[HISS] H_i near the a-HfO2/a-InGaZn4O7 interface, amorphous InGaZn4O7 layer, 1.6 Å away from interface 2, bonded to 1 oxygen when the charge is +1, and to 1 hafnium and 2 zinc when it is -1 (remark: one site in one model; one charge is only metastable; its depth differs with its charge; the same calculation in HSE06 missed its lab check): +1/-1 trap level above the valence band edge of amorphous InGaZn4O7 = 4.32 eV
[HISS] an O vacancy near the interface of amorphous Al2O3 on amorphous InGaZn4O7, 5.1 Å into the amorphous Al2O3 from interface 2, at a site bonded to 3 Al (remark: one site in one model; one charge is only metastable; a lower structure may be missing; the same calculation in HSE06 missed its lab check): +2/+1 trap level above the valence band edge of amorphous InGaZn4O7 = 5.21 eV, +2/0 trap level above the valence band edge of amorphous InGaZn4O7 = 4.67 eV